Calculated properties

HfTi2NiSi4 (space group Pm), +1.5% biaxial strain in the (100) plane, other dimensions held; DFT (r2SCAN) (remark: doubtful); energy relative to the unstrained cell: 5.902 meV/atom
LuNi2Si2 (space group I4/mmm); MACE-MPA-0 (machine-learned potential); volume: 14.7 Å³ per atom